DFT results

| formula | symmetry | system | theory | result |
|---|---|---|---|---|
| Mo-Ir compound MoIr7 | #225 | - | HSE06 | electronic density of states near the Fermi level (within about 0.4 eV) 0.566 states/eV per atom |
| Co-Pd-Ni compound Co3PdNi4 | #6 | Fe replacing Co (Fe(Co)) (next to 6 Co, 5 Ni and 1 Pd), 1 out of 12 | PBEsol | electronic density of states near the Fermi level (within about 0.4 eV) 1.183 states/eV per atom; spin polarisation near the Fermi level -67.40 %; net magnetic moment of the simulation cell (spin only) 33.22 μB; maximum spin magnetic moment on a single atom 2.739 μB |